Computed values

| crystal | system | theory | remark | result |
|---|---|---|---|---|
| silicon (100) surface in the 2×1 reconstruction with one fluorine atom at each end of every dimer | etch step (*O)2(*SiF)SiF + HF(g) → (*O)(*SiF)SiF2 + *OH (HF breaking the Si-O back bond; O inserted in two of its back bonds), 1.18 nm² cell | transition-state theory on rev-vdW-DF2//r2SCAN+rVV10 | r2SCAN+rVV10 missed its lab check on barriers | base-10 logarithm of the reaction rate in s⁻¹ per unoccupied site, starting from the gaseous reactant at 1 Torr and 25 °C -4.4; base-10 logarithm of the reaction rate in s⁻¹ per unoccupied site, starting from the gaseous reactant at 1 Torr and 250 °C -1.4; base-10 logarithm of the reaction rate in s⁻¹ per unoccupied site, starting from the gaseous reactant at 1 Torr and 600 °C 0.2; base-10 logarithm of the first-order rate constant in s⁻¹ for reaction of the adsorbed reactant at 25 °C 0.8; base-10 logarithm of the first-order rate constant in s⁻¹ for reaction of the adsorbed reactant at 250 °C 5.6; base-10 logarithm of the first-order rate constant in s⁻¹ for reaction of the adsorbed reactant at 600 °C 8.1 |
| a-SiO2 with 4.1 OH/nm² | reaction O-Si(nPr)(OMe)2* + H2O → O-Si(nPr)(OH)(OMe)* + MeOH (co-reactant's ligand exchange; following O-H* + Si(nPr)(OMe)3 → O-Si(nPr)(OMe)2* + MeOH; the grafted Si is bonded to one O of the surface), 1.45 nm² cell | transition-state theory on HSE06-D3(BJ)//r2SCAN+rVV10 | r2SCAN+rVV10 missed its lab check on barriers; one patch of a glass that a learned potential made | log₁₀ of the rate of crossing the barrier from the gas, per free site, in s⁻¹, at p = 1 Torr and T = 100 °C -8.2; log₁₀ of the rate of crossing the barrier from the gas, per free site, in s⁻¹, at p = 1 Torr and T = 200 °C -6.3; log₁₀ of the rate of crossing the barrier from the gas, per free site, in s⁻¹, at p = 1 Torr and T = 300 °C -5.0; log₁₀ of the rate of crossing the barrier from the gas, per free site, in s⁻¹, at p = 1 Torr and T = 400 °C -4.0; log₁₀ of the first-order rate constant for reaction from the adsorbed state, in s⁻¹, at 100 °C -1.2; log₁₀ of the first-order rate constant for reaction from the adsorbed state, in s⁻¹, at 200 °C 1.5 |